r2SCAN+rVV10 run on Cu3BiSe4 (space group No. 121) finished: density = 6.45 g/cm³, energy above competing phases = 50 meV/atom, cohesive energy = 3.43 eV/atom, states at Fermi level = 0.55 per eV per atom
r²SCAN run on HgTeO4 (space group No. 15) finished: density = 7.27 g/cm³, energy above competing phases = 26 meV/atom, cohesive energy = 3.15 eV/atom
r²SCAN run on AuPdCa4 (space group No. 15) finished: density = 4.38 g/cm³, energy above competing phases = 18 meV/atom, cohesive energy = 3.22 eV/atom, states at Fermi level = 0.53 per eV per atom
r2SCAN+rVV10 run on BiHgSb (space group No. 160) finished: density = 9.08 g/cm³, cohesive energy = 1.95 eV/atom, states at Fermi level = 0.213 per eV per atom
r2SCAN+rVV10 run on Zn2Si2As3P (space group C2) finished: density = 4.46 g/cm³, energy above competing phases = 3 meV/atom, cohesive energy = 3.51 eV/atom
r²SCAN run on Sc2SiS (space group No. 141) finished: density = 3.25 g/cm³, energy above competing phases = 62 meV/atom, cohesive energy = 5.36 eV/atom, states at Fermi level = 0.18 per eV per atom
r²SCAN run on InNa3F6 (space group No. 14) finished: density = 3.72 g/cm³, energy above competing phases = -25 meV/atom, cohesive energy = 4.04 eV/atom
PBEsol run on Ag3TeSe4 (space group No. 65) finished: density = 7.50 g/cm³, energy above competing phases = 14 meV/atom, states at Fermi level = 0.47 per eV per atom
r²SCAN run on MnCo4S8 (space group No. 216) finished: density = 4.23 g/cm³, energy above competing phases = 60 meV/atom, cohesive energy = 4.04 eV/atom, states at Fermi level = 0.21 per eV per atom
r²SCAN run on NiAs-type BiPt (space group No. 194) finished: density = 14.58 g/cm³, energy above competing phases = -54 meV/atom, cohesive energy = 4.26 eV/atom, states at Fermi level = 0.44 per eV per atom
r²SCAN run on CaC2 (space group No. 139) finished: density = 2.23 g/cm³, energy above competing phases = 94 meV/atom, cohesive energy = 5.91 eV/atom; vs lab value: density 2.2 g/cm³ (298 K)
r2SCAN+rVV10 run on SnAlGaTe (space group No. 9) finished: density = 4.78 g/cm³, energy above competing phases = 66 meV/atom, cohesive energy = 3.34 eV/atom
r²SCAN run on Ni4Sc3Si4 (space group No. 71) finished: density = 5.16 g/cm³, energy above competing phases = -1 meV/atom, cohesive energy = 5.35 eV/atom, states at Fermi level = 0.43 per eV per atom
r2SCAN+rVV10 run on Bi2MgCa (space group No. 129) finished: density = 6.81 g/cm³, energy above competing phases = 33 meV/atom, cohesive energy = 2.92 eV/atom, states at Fermi level = 0.24 per eV per atom
r²SCAN run on KNO2 (space group P21/c) finished: density = 2.01 g/cm³, energy above competing phases = 19 meV/atom, cohesive energy = 3.79 eV/atom; vs lab value: KNO2 (phase not stated): density 1.92 g/cm³ (298 K)
revTPSS run on CaFe2Si2 (space group I4/mmm) finished: density = 4.64 g/cm³, states at Fermi level = 0.72 per eV per atom
r²SCAN run on Zr5C3As2 (space group No. 166) finished: density = 6.76 g/cm³, energy above competing phases = 16 meV/atom, cohesive energy = 6.82 eV/atom, states at Fermi level = 0.39 per eV per atom
r²SCAN run on CrBa3O6 (space group No. 36) finished: density = 4.60 g/cm³, energy above competing phases = 18 meV/atom, cohesive energy = 5.28 eV/atom
r2SCAN+rVV10 run on SbTe5 (space group No. 10) finished: density = 6.64 g/cm³, energy above competing phases = 67 meV/atom, cohesive energy = 2.54 eV/atom, states at Fermi level = 0.464 per eV per atom
r2SCAN+rVV10 run on Sc4SbTe4 (space group C2/m) finished: density = 5.42 g/cm³, energy above competing phases = 6 meV/atom, cohesive energy = 4.65 eV/atom, states at Fermi level = 0.30 per eV per atom
r2SCAN+rVV10 run on In3Hg2Ag3Te8 (space group No. 81) finished: density = 6.43 g/cm³, energy above competing phases = 3 meV/atom, cohesive energy = 2.72 eV/atom
r2SCAN+rVV10 run on SnLiAs (space group No. 186) finished: density = 4.33 g/cm³, energy above competing phases = 117 meV/atom, cohesive energy = 3.03 eV/atom
r2SCAN+rVV10 run on orthorhombic TiLaO3 (space group No. 62) finished: density = 6.33 g/cm³, energy above competing phases = -26 meV/atom, cohesive energy = 7.13 eV/atom, states at Fermi level = 0.13 per eV per atom
r2SCAN+rVV10 run on V2TiO4 (space group No. 65) finished: density = 4.82 g/cm³, energy above competing phases = 62 meV/atom, cohesive energy = 6.51 eV/atom
r²SCAN run on InPbIO6 (space group No. 149) finished: density = 6.72 g/cm³, energy above competing phases = -22 meV/atom, cohesive energy = 3.61 eV/atom
r²SCAN run on SrIn (space group Fdd2) finished: density = 4.89 g/cm³, energy above competing phases = -29 meV/atom, cohesive energy = 2.66 eV/atom, states at Fermi level = 0.16 per eV per atom
PBEsol run on GaIn2Ba8 (space group No. 12) finished: density = 5.00 g/cm³, energy above competing phases = 14 meV/atom, states at Fermi level = 0.95 per eV per atom
r²SCAN run on forsterite (Mg2SiO4) finished: density = 3.25 g/cm³, energy above competing phases = -27 meV/atom, cohesive energy = 5.85 eV/atom; vs lab value: density 3.21 g/cm³ (olivine)
r²SCAN run on zinc-blende CaTe finished: density = 3.14 g/cm³, energy above competing phases = 282 meV/atom, cohesive energy = 3.82 eV/atom; vs lab value: CaTe (B1, Fm-3m): density 4.33 g/cm³; CaTe (Fm-3m): cohesive energy 662 kJ/mol (heats of formation)
r²SCAN run on Al2Pd (space group No. 225) finished: density = 5.18 g/cm³, energy above competing phases = 39 meV/atom, cohesive energy = 4.39 eV/atom, states at Fermi level = 0.37 per eV per atom
r2SCAN+rVV10 run on ZnCdSi2As4 (space group No. 82) finished: density = 4.93 g/cm³, energy above competing phases = 11 meV/atom, cohesive energy = 3.33 eV/atom
rev-vdW-DF2 run on AuSiP (space group No. 160) finished: density = 6.96 g/cm³, energy above competing phases = -91 meV/atom